Simulation summary

rhombohedral ordered Hg0.5Cd0.5Te0.5S0.5 (R3m), conduction electrons | r2SCAN + SOC (remark: The undoped crystal's own electrons and holes change the coefficient by 10 μV/K or more up to 10¹⁹ per cm³ at 300 K, up to 10¹⁹ at 600 K and up to 10¹⁹ at 900 K, and the second set's often at heavier doping and lower temperature too. Those values hang on the gap, and on giving electrons and holes the same relaxation time. r2SCAN can close a real gap. HSE06 gives these bands a gap of 0.04 eV) | Seebeck coefficient at 300 K (doping 1e+18 per cm³): -15 μV/K | Seebeck coefficient at 300 K (doping 1e+19 per cm³): -106 μV/K | Seebeck coefficient at 300 K (doping 1e+20 per cm³): -29 μV/K
trigonal YSiTe3 (P-31m), hole carriers | HSE06 + SOC | Seebeck coefficient at 300 K (doping 1e+18 per cm³): 495 μV/K | Seebeck coefficient at 300 K (doping 1e+19 per cm³): 300 μV/K | Seebeck coefficient at 300 K (doping 1e+20 per cm³): 129 μV/K | Seebeck coefficient at 300 K (doping 1e+21 per cm³): 47 μV/K
Cd2SeS (P3m1), holes | r2SCAN + SOC | Seebeck coefficient at 300 K (doping 1e+18 per cm³): 451 μV/K | Seebeck coefficient at 300 K (doping 1e+19 per cm³): 263 μV/K | Seebeck coefficient at 300 K (doping 1e+20 per cm³): 126 μV/K | Seebeck coefficient at 300 K (doping 1e+21 per cm³): 46 μV/K
monoclinic BiLu3O3 (C2/m), hole carriers | r2SCAN + SOC (remark: The undoped crystal's own electrons and holes change the coefficient by 10 μV/K or more up to 10¹⁸ per cm³ at 300 K, up to 10¹⁹ at 600 K and up to 10²⁰ at 900 K, and the second set's often at heavier doping and lower temperature too. Those values hang on the gap, and on giving electrons and holes the same relaxation time. r2SCAN usually makes a gap too narrow. HSE06 gives these bands a gap of 0.48 eV) | Seebeck coefficient at 300 K (doping 1e+18 per cm³): 463 μV/K | Seebeck coefficient at 300 K (doping 1e+19 per cm³): 321 μV/K | Seebeck coefficient at 300 K (doping 1e+20 per cm³): 140 μV/K | Seebeck coefficient at 300 K (doping 1e+21 per cm³): 28 μV/K